First-principles data

PbHf5Se8 in No. 12, +1% biaxial strain parallel to (100); r²SCAN+rVV10; distance from selenium to the furthest atom in its first coordination sphere 3.091 angstrom; perpendicular strain ε⊥ along the (100) normal -0.758 %
TeSe3O8 in No. 6, uniaxial strain ε = +1% along [010]; r²SCAN+D3(BJ); distance from selenium to the furthest atom in its first coordination sphere 1.825 angstrom; mean transverse normal strain -0.180 %
Mo2WS2Se4 in No. 8, -3.6% biaxial strain parallel to (001); HSE06+D3; distance from selenium to the furthest atom in its first coordination sphere 2.529 angstrom; perpendicular strain ε⊥ along the (001) normal 2.361 %
In4S2Se3Te in Pm, at 3 GPa; r²SCAN+D3(BJ); distance from selenium to the furthest atom in its first coordination sphere 2.672 angstrom; volumetric change -8.075 %
AsSbSeTe2 in No. 5, at 2 GPa; PBEsol; distance from selenium to the furthest atom in its first coordination sphere 2.701 angstrom; volumetric change -6.545 %
InSe in No. 12, -1% biaxial strain parallel to (100); HSE06+D3; distance from selenium to the furthest atom in its first coordination sphere 2.675 angstrom; perpendicular strain ε⊥ along the (100) normal 0.174 %
Ta4SeS11 in Pm, -1% biaxial strain in the (010) plane; r²SCAN+D3(BJ); distance from selenium to the furthest atom in its first coordination sphere 2.625 angstrom; perpendicular strain ε⊥ along the (010) normal 0.269 %
Zn3SSeTe in No. 44, uniaxial strain ε = -3% along [010]; r2SCAN; distance from selenium to the furthest atom in its first coordination sphere 2.460 angstrom; mean transverse normal strain 0.868 %
ZrCu2Tl2Se4 in No. 12, -0.5% biaxial strain parallel to (001); HSE06; distance from selenium to the furthest atom in its first coordination sphere 2.715 angstrom
NbMoWSSe5 in Cm, +3.6% biaxial strain in the (001) plane; r²SCAN+D3(BJ); distance from selenium to the furthest atom in its first coordination sphere 2.627 angstrom; perpendicular strain ε⊥ along the (001) normal -1.618 %
ordered ZrS1.5Se0.5 in No. 42, at 12 GPa; rVV10; distance from selenium to the furthest atom in its first coordination sphere 2.364 angstrom; volumetric change -9.772 %
ordered Hf0.5Zr0.5OSe in No. 25, at 5 GPa; PBEsol; distance from selenium to the furthest atom in its first coordination sphere 2.731 angstrom; volumetric change -4.454 %
Cd6S2Se3Te in Cm, -0.8% biaxial strain in the (001) plane; HSE06; distance from selenium to the furthest atom in its first coordination sphere 2.684 angstrom; perpendicular strain ε⊥ along the (001) normal 0.926 %
SnZnCu2S3Se in No. 9, +2% biaxial strain parallel to (001); r2SCAN; distance from selenium to the furthest atom in its first coordination sphere 2.578 angstrom; perpendicular strain ε⊥ along the (001) normal -1.811 %
LuSe5 in No. 63, at 1.5 GPa; r²SCAN+D3(BJ); distance from selenium to the furthest atom in its first coordination sphere 2.989 angstrom; volumetric change -5.033 %
C14H8Se2 in No. 14, at 3 GPa; HSE06+D3; distance from selenium to the furthest atom in its first coordination sphere 1.863 angstrom; volumetric change -16.10 %
ordered PbMg0.5Cd0.5SnSe3 in No. 5, -1.5% biaxial strain parallel to (010); HSE06; distance from selenium to the furthest atom in its first coordination sphere 3.208 angstrom; perpendicular strain ε⊥ along the (010) normal 1.231 %
SeO2Cl2 in No. 43, at 8 GPa; r²SCAN+D3(BJ); distance from selenium to the furthest atom in its first coordination sphere 1.603 angstrom; volumetric change -25.13 %
Zn4Cd2S2TeSe3 in No. 8, uniaxial strain ε = +1% along [001]; HSE06; distance from selenium to the furthest atom in its first coordination sphere 2.687 angstrom; mean transverse normal strain -0.303 %
ordered InTe0.5Se0.5 in No. 69, -0.75% biaxial strain parallel to (010); r2SCAN; distance from selenium to the furthest atom in its first coordination sphere 2.626 angstrom; perpendicular strain ε⊥ along the (010) normal 0.532 %
In2Se in No. 12, +1.2% biaxial strain parallel to (100); PBEsol; distance from selenium to the furthest atom in its first coordination sphere 2.917 angstrom; perpendicular strain ε⊥ along the (100) normal -1.451 %
orthorhombic Bi2Se3 in No. 62, uniaxial strain ε = +1.5% along [010]; r2SCAN; distance from selenium to the furthest atom in its first coordination sphere 3.222 angstrom; mean transverse normal strain -0.496 %
Al5Sb3Se3 in No. 25; HSE06; distance from selenium to the furthest atom in its first coordination sphere 2.514 angstrom
SeO3 in No. 63, at 1 GPa; HSE06+D3; distance from selenium to the furthest atom in its first coordination sphere 1.597 angstrom; volumetric change -11.81 %
Ga2CaSe2Te2 in No. 66; HSE06; distance from selenium to the furthest atom in its first coordination sphere 2.452 angstrom
Sn4SeS3 in Pm, -2.4% biaxial strain in the (010) plane; HSE06; distance from selenium to the furthest atom in its first coordination sphere 3.245 angstrom
BeSe2 in No. 58; HSE06; distance from selenium to the furthest atom in its first coordination sphere 2.460 angstrom
C4H8N2O2Se in No. 2, +0.5% biaxial strain parallel to (010); HSE06+D3; distance from selenium to the furthest atom in its first coordination sphere 1.931 angstrom; perpendicular strain ε⊥ along the (010) normal -0.208 %
Mo2SSe3 in Cm, at 1 GPa; r²SCAN+rVV10; distance from selenium to the furthest atom in its first coordination sphere 2.636 angstrom; volumetric change -2.923 %
PtZrSe3Te in No. 8, at 0.5 GPa; r²SCAN+D3(BJ); distance from selenium to the furthest atom in its first coordination sphere 2.788 angstrom; volumetric change -1.733 %
Sc2Se3 in No. 70, uniaxial strain ε = +3% along [001]; r2SCAN; distance from selenium to the furthest atom in its first coordination sphere 2.779 angstrom; mean transverse normal strain -0.649 %
HfAg2S2Se in No. 12, uniaxial strain ε = -2% along [010]; HSE06; distance from selenium to the furthest atom in its first coordination sphere 3.127 angstrom; mean transverse normal strain 0.733 %